Computed values

FrCrN2 in Fd-3m, Mo dopant on a Cr site (Mo_Cr), 1 out of 8 / rMS-RPBEl / density of states within about 0.4 eV of the Fermi level: 0.405 states/eV per atom
MnCr2GeS6 in R3 / DFT-PBEsol / density of states within about 0.4 eV of the Fermi level: 0.460 states/eV per atom / spin polarisation near the Fermi level: -58.98 % / largest spin moment on one atom: 2.457 μB
AgCuS6 in P-1, neutral Ag-on-Cu antisite (Ag_Cu), 32-site supercell / DFT-r2SCAN / density of states within about 0.4 eV of the Fermi level: 0.283 states/eV per atom
Ti2CoIn in P-1 / DFT-r2SCAN / density of states within about 0.4 eV of the Fermi level: 0.799 states/eV per atom